monoclinic InGaAl8As10 (No. 8), -1% biaxial strain in the (100) plane by DFT-PBE -> mean atomic volume 23.8 A^3/atom